Ru(chd)(CO)3-dosed a-HfO2, 6.7 OH/nm², i.e. Ru(chd)(CO)3 → Ru(chd)(CO)2* + CO, reaction Ru(chd)(CO)2* + H2 → Ru(chd)(CO)2(H2) (which leaves the surface), surface cell area 1.19 nm², p = 10 Pa / transition-state theory on ωB97M-V//r²SCAN+rVV10 (remark: not checked against measurements; one patch of a glass that a learned potential made) / Arrhenius activation energy of the reaction from the adsorbed state (250 °C): 0.54 eV / log10 of the rate constant of the reaction from the adsorbed state in s⁻¹ (250 °C): 7.0 / log10 of the reverse rate constant in s⁻¹ (250 °C): 8.6 / Arrhenius activation energy of desorption of the gaseous product (250 °C): 0.83 eV / log10 of the rate constant of desorption of the gaseous product in s⁻¹ (250 °C): 9.7 / log10 of the reaction probability per collision (250 °C): -5.9
bare Cu(111), reaction AlH3(NMe3) → AlH3* + NMe3* (AlH3(NMe3) = trihydrido(trimethylamine)aluminium) at a full inhibitor layer of butanethiol (bound by BuSH → C4H9S* + ½ H2; 6.1 per nm²), 1.48 nm² cell, gas at 10 Pa / transition-state theory on optB88-vdW//r²SCAN+rVV10 (remark: not checked against measurements; a higher saddle may lie on the way; an unconfirmed saddle; includes a rearrangement of the surface; other bonds change too; the inhibitors move aside, over an unknown barrier; with estimated vibrations) / Arrhenius activation energy of the reaction from the adsorbed state (250 °C): 2.43 eV / log10 of the rate constant of the reaction from the adsorbed state in s⁻¹ (250 °C): -11.1 / log10 of the reverse rate constant in s⁻¹ (250 °C): -10.4 / log10 of the reaction probability per collision (250 °C): -24.8
amorphous SiO2 with 4.1 OH per nm², reaction [C6H5O]* + Ru(EtCp)2 → EtCp* + [C6H5O]Ru(EtCp) (Ru(EtCp)2 = bis(ethylcyclopentadienyl)ruthenium) at a full inhibitor layer of phenol (bound by phenol + OH* → C6H5O* + H2O; 4.1 per nm²), 1.45 nm² cell, gas at 10 Pa / transition-state theory on optB88-vdW//r²SCAN+rVV10 (remark: not checked against measurements; from a constrained structure, not a true saddle; one patch of a glass that a learned potential made; the slab has a lower form; with estimated vibrations) / Arrhenius activation energy of the reaction from the adsorbed state (250 °C): 5.70 eV / log10 of the rate constant of the reaction from the adsorbed state in s⁻¹ (250 °C): -43.8 / log10 of the reaction probability per collision (250 °C): -52.0
amorphous WO3 with 4.1 OH per nm² (a model of tungsten's native oxide), carrying the product of O-H* + MoCp2H2 → O-MoH2(C5H5)* + CpH, reaction MoH2(C5H5)* + H2 → MoH3(C5H5)* + H* (with that H on an atom that held the fragment), surface cell area 1.46 nm², p = 10 Pa / transition-state theory on rev-vdW-DF2//r²SCAN+rVV10 (remark: not checked against measurements; a higher saddle may lie on the way; an unconfirmed saddle; one patch of a glass that a learned potential made) / Arrhenius activation energy of the reaction from the adsorbed state (250 °C): 0.85 eV / log10 of the rate constant of the reaction from the adsorbed state in s⁻¹ (250 °C): 2.5 / log10 of the forward rate per site in s⁻¹, ignoring the reverse reaction (250 °C): -5.7
bare (100) face of TiN, reaction [C6H6N]* + ZrCl4 → Cl* + [C6H6N]ZrCl3 at a full inhibitor layer of aniline (bound by aniline → C6H6N* + ½ H2; 4.5 per nm²), surface cell area 1.78 nm², p = 10 Pa / transition-state theory on rev-vdW-DF2//r²SCAN+rVV10 (remark: not checked against measurements; from a constrained structure, not a true saddle; the constraint may raise the top; with estimated vibrations) / Arrhenius activation energy of the reaction from the adsorbed state (250 °C): 1.65 eV / log10 of the rate constant of the reaction from the adsorbed state in s⁻¹ (250 °C): -2.8 / log10 of the reaction probability per collision (250 °C): -18.9
clean Pt(111) surface, reaction MoCl5 → MoCl4* + Cl* at a full inhibitor layer of butanal (bound by butanal → C4H7O* + ½ H2; 5.4 per nm²), surface cell area 1.67 nm², p = 10 Pa / transition-state theory on rev-vdW-DF2//r²SCAN+rVV10 (remark: not checked against measurements; the adsorbed precursor is ionized, so this holds only at about one per cell; the inhibitors move aside, over an unknown barrier; the reference layer relaxed to a lower form; with estimated vibrations) / Arrhenius activation energy of the reaction from the adsorbed state (400 °C): 1.85 eV / log10 of the rate constant of the reaction from the adsorbed state in s⁻¹ (400 °C): -2.0 / log10 of the forward rate per site in s⁻¹, ignoring the reverse reaction (400 °C): -10.1
bare W(110), reaction HfCpCl3 → Hf(C5H5)Cl2* + Cl* (HfCpCl3 = trichloro(cyclopentadienyl)hafnium) at a full inhibitor layer of aniline (bound by aniline → C6H6N* + ½ H2; 2.7 per nm²), 1.48 nm² cell, gas at 10 Pa / transition-state theory on rev-vdW-DF2//r²SCAN+rVV10 (remark: not checked against measurements; from a constrained structure, not a true saddle; the top may be a constrained point on the way into the layer; with estimated vibrations) / Arrhenius activation energy of the reaction from the adsorbed state (250 °C): 0.18 eV / log10 of the rate constant of the reaction from the adsorbed state in s⁻¹ (250 °C): 10.5 / log10 of the reverse rate constant in s⁻¹ (250 °C): 11.0 / log10 of the forward rate per site in s⁻¹, ignoring the reverse reaction (250 °C): 2.1
amorphous Al2O3 with 7.2 F per nm², reaction [C6H6N]H* + Hf(NMe2)4 → [C6H6N]Hf(NMe2)3* + HNMe2 (Hf(NMe2)4 = tetrakis(dimethylamido)hafnium) at a full inhibitor layer of aniline (bound by aniline → aniline*; 0.9 per nm²), 1.11 nm² cell, gas at 10 Pa / transition-state theory on HSE06-D3(BJ)//r²SCAN+rVV10 (remark: not checked against measurements; an unconfirmed saddle; one patch of a glass that a learned potential made; the slab has a lower form; with estimated vibrations) / Arrhenius activation energy of the reaction from the adsorbed state (250 °C): 0.54 eV / log10 of the rate constant of the reaction from the adsorbed state in s⁻¹ (250 °C): 7.9 / log10 of the reverse rate constant in s⁻¹ (250 °C): 7.8 / log10 of the reaction probability per collision (250 °C): -0.1
GaN(0001) slab in which three of every four top gallium atoms carry OH and the fourth carries H2O, reaction O-H* + HfCl4 → O-HfCl3* + HCl, surface cell area 1.05 nm², p = 10 Pa / transition-state theory on r²SCAN+rVV10 (remark: this method missed its lab check on sticking probabilities; a lower path may exist; includes a surface proton's move; other bonds change too; the polar slab has an unscreened field; the slab has a lower form) / Arrhenius activation energy of the reaction from the adsorbed state (250 °C): 0.26 eV / log10 of the prefactor of the reaction from the adsorbed state in s⁻¹ (250 °C): 12.4 / log10 of the rate constant of the reaction from the adsorbed state in s⁻¹ (250 °C): 9.9
clean Ru(10-10) surface, reaction MoF6 → MoF5* + F*, surface cell area 0.92 nm², p = 10 Pa / transition-state theory on rev-vdW-DF2//r²SCAN+rVV10 (remark: this method missed its lab check on sticking probabilities; its electronic state is in doubt; r2SCAN+rVV10's magnetism here may be an artefact) / Arrhenius activation energy of the reaction from the adsorbed state (250 °C): 0.16 eV / log10 of the rate constant of the reaction from the adsorbed state in s⁻¹ (250 °C): 11.8 / log10 of the reverse rate constant in s⁻¹ (250 °C): 6.3 / log10 of the reaction probability per collision (250 °C): 0.0
hydroxylated monoclinic ZrO2 (-111) surface with a bridging OH density of 4.5 nm⁻², reaction O-H* + Zr(NMe2)4 → O-Zr(NMe2)3* + HNMe2 (Zr(NMe2)4 = tetrakis(dimethylamido)zirconium) at a full inhibitor layer of aniline (bound by aniline + OH* → C6H6N* + H2O; 2.3 per nm²), less one molecule per cell,, surface cell area 1.33 nm², p = 10 Pa / transition-state theory on r²SCAN+rVV10 (remark: not checked against measurements; other bonds change too; with estimated vibrations) / Arrhenius activation energy of the reaction from the adsorbed state (250 °C): 0.01 eV / log10 of the prefactor of the reaction from the adsorbed state in s⁻¹ (250 °C): 13.1 / log10 of the rate constant of the reaction from the adsorbed state in s⁻¹ (250 °C): 12.9 / log10 of the reverse rate constant in s⁻¹ (250 °C): 12.4 / log10 of the reaction probability per collision (250 °C): 0.0
β-Si3N4(0001) with 6.0 OH and 6.0 NH per nm², carrying the product of Mo(cht)(CO)3 → Mo(cht)(CO)2* + CO, reaction Mo(cht)(CO)2* + H2 → Mo(cht)(CO)2(H2) (which leaves the surface), 1.50 nm² cell, gas at 10 Pa / transition-state theory on r²SCAN+rVV10 (remark: not checked against measurements; the precursor's own reaction is doubtful; the slab has a lower form) / Arrhenius activation energy of the reaction from the adsorbed state (250 °C): 0.65 eV / log10 of the prefactor of the reaction from the adsorbed state in s⁻¹ (250 °C): 11.5 / log10 of the rate constant of the reaction from the adsorbed state in s⁻¹ (250 °C): 5.2 / log10 of the reverse rate constant in s⁻¹ (250 °C): 8.0 / Arrhenius activation energy of desorption of the gaseous product (250 °C): 0.61 eV / log10 of the prefactor of desorption of the gaseous product in s⁻¹ (250 °C): 17.9
amorphous MoO3 with 4.1 OH per nm² (a model of molybdenum's native oxide), reaction Ru(EtCp)2 → C14H17Ru* + H* (by C-H scission; Ru(EtCp)2 = bis(ethylcyclopentadienyl)ruthenium) at a full inhibitor layer of acetic acid (bound by AcOH + OH* → C2H3O2* + H2O; 4.1 per nm²), 1.46 nm² cell, gas at 10 Pa / transition-state theory on r²SCAN+rVV10 (remark: not checked against measurements; a structure isn't fully relaxed; its electronic state is in doubt; one patch of a glass that a learned potential made; other bonds change too; the reference layer relaxed to a lower form; with estimated vibrations) / Arrhenius activation energy of the reaction from the adsorbed state (250 °C): 0.48 eV / log10 of the prefactor of the reaction from the adsorbed state in s⁻¹ (250 °C): 12.3 / log10 of the rate constant of the reaction from the adsorbed state in s⁻¹ (250 °C): 7.7 / log10 of the forward rate per site in s⁻¹, ignoring the reverse reaction (250 °C): -0.8
bare Si-Co-Si-terminated CoSi2(111) surface, reaction Ru(tmm)(CO)3 → Ru(tmm)(CO)2* + CO* (Ru(tmm)(CO)3 = tricarbonyl(trimethylenemethane)ruthenium) at a full inhibitor layer of (dimethylamino)trimethylsilane (bound by SiMe3(NMe2) → SiC5H14N* + H*; 2.7 per nm²), surface cell area 1.10 nm², p = 10 Pa / transition-state theory on rev-vdW-DF2//r²SCAN+rVV10 (remark: not checked against measurements; a higher saddle may lie on the way; a spectator ligand has slipped on or left its metal; from a constrained structure, not a true saddle; the top may be a constrained point on the way into the layer; with estimated vibrations) / Arrhenius activation energy of the reaction from the adsorbed state (250 °C): 2.29 eV / log10 of the rate constant of the reaction from the adsorbed state in s⁻¹ (250 °C): -11.4 / log10 of the reverse rate constant in s⁻¹ (250 °C): 12.3 / log10 of the forward rate per site in s⁻¹, ignoring the reverse reaction (250 °C): -21.7
hydroxylated rutile SnO2(110) carrying 4.7 terminal OH per nm² and 4.7 bridging OH per nm², reaction O-H* + HfCl4 → O-HfCl3* + HCl, surface cell area 1.29 nm², p = 10 Pa / transition-state theory on optB88-vdW//r²SCAN+rVV10 (remark: r2SCAN+rVV10 missed its lab check on sticking probabilities; sensitive to the slab's thickness) / Arrhenius activation energy of the reaction from the adsorbed state (250 °C): 0.71 eV / log10 of the rate constant of the reaction from the adsorbed state in s⁻¹ (250 °C): 5.1 / log10 of the reverse rate constant in s⁻¹ (250 °C): 9.8 / log10 of the reaction probability per collision (250 °C): 0.0
a-Ta2O5 with a surface OH coverage of 4.7 per nm², reaction O-H* + MoCl5 → O-MoCl4* + HCl at a full inhibitor layer of trimethoxy(propyl)silane (bound by Si(nPr)(OMe)3 + H* → SiC5H13O2* + CH4O; 1.6 per nm²), less one molecule per cell,, surface cell area 1.27 nm², p = 10 Pa / transition-state theory on optB88-vdW//r²SCAN+rVV10 (remark: not checked against measurements; one patch of a glass that a learned potential made; the slab has a lower form; with estimated vibrations) / Arrhenius activation energy of the reaction from the adsorbed state (400 °C): 0.49 eV / log10 of the rate constant of the reaction from the adsorbed state in s⁻¹ (400 °C): 9.6 / log10 of the reverse rate constant in s⁻¹ (400 °C): 9.0 / log10 of the reaction probability per collision (400 °C): 0.0